{"compound": "Ti₂GeN", "space_group": "P6₃/mmc, hexagonal", "method": "optB88-vdW", "density of states within about 0.2 eV of the Fermi level [states/eV per atom]": 0.616}
{"compound": "Ga₃B₂NAs₄", "space_group": "R3m, rhombohedral", "system": "lattice fixed to that of Ga₃B₂NP₄", "method": "MS2", "density of states within about 0.2 eV of the Fermi level [states/eV per atom]": 0.068}
{"compound": "ordered W₂.₅Mo₀.₅Si", "space_group": "P4̄m2, tetragonal", "method": "optB86b-vdW", "density of states within about 0.2 eV of the Fermi level [states/eV per atom]": 0.445}
{"compound": "NbAl", "space_group": "P2₁3, cubic", "system": "lattice fixed to that of NbSn", "method": "PBEsol", "density of states within about 0.2 eV of the Fermi level [states/eV per atom]": 1.036}
{"compound": "HfCuZn", "space_group": "Immm, orthorhombic", "method": "r2SCAN", "density of states within about 0.2 eV of the Fermi level [states/eV per atom]": 0.693, "Drude plasma energy (mean over directions) [eV]": 5.383, "resistivity times mean free path, ρλ (mean over directions) [10⁻¹⁶ Ω m²]": 8.844}
{"compound": "Pt₃SSe₂Te₃", "space_group": "P3m1, trigonal", "method": "HSEsol+SOC", "remark": "doubtful", "density of states within about 0.2 eV of the Fermi level [states/eV per atom]": 0.242}
{"compound": "HfZrCSe", "space_group": "P6₃mc, hexagonal", "method": "LDA", "density of states within about 0.2 eV of the Fermi level [states/eV per atom]": 0.193}
{"compound": "CdPtAl₅", "space_group": "P4/mmm, tetragonal", "method": "r2SCAN", "density of states within about 0.2 eV of the Fermi level [states/eV per atom]": 0.373}